Simulation summary

Compound, Symmetry, Case, expt., Method, Remark, Result
Pb₃CdSe₂STe, Cm, -, -, HSE06, doubtful, directional harmonic mean hole mass ⟨1/mh*⟩⁻¹ 0.616 mₑ
HgCdTe₂, I4̄2d, -, -, PET-OMAD-S (machine-learned potential), -, atomic volume 34 Å^3/atom
TiCaO₃, R3̄, -, "TiCaO3 (perovskite, orthorhombic, Pnma): formation enthalpy -1661 kJ/mol (298 K)", r2SCAN, -, formation energy -3.4 eV atom⁻¹
Al₃GaP₃N, Pmm2, -, -, OFR2, -, atomic volume 17 Å^3/atom
rock-salt MgSe, Fm3̄m, +3.6% uniaxial strain along [001], -, PBEsol, without LO-TO splitting, highest-frequency Γ mode without LO–TO splitting 206 1/cm
ScFrO₂, P6₃/mmc, -, -, HSE06, without LO-TO splitting, highest-frequency Γ mode without LO–TO splitting 567 1/cm
HfTiSe4, P2/m, -, -, LDA, -, formation energy -1.2 eV atom⁻¹
Ga₃PtLa₂, Imm2, -, -, r2SCAN, -, atomic volume 24 Å^3/atom
AuCsClF₂, C2/m, -, -, PET-MAD-S 1.6 (machine-learned potential), -, bulk modulus K 12 GPa
BiP₃S₆, P2₁/m, -, -, GLLB-SC, -, computed Eg 1.0 eV
B5P2As2Sb, R3m, -, -, GFN1-xTB (tight binding), -, lowest zone-center optical phonon frequency (negative if imaginary) 76.04 1/cm
Ga₈TeSe₇, P3m1, -, -, HSE06+D3(BJ), -, computed Eg^dir 1.475 eV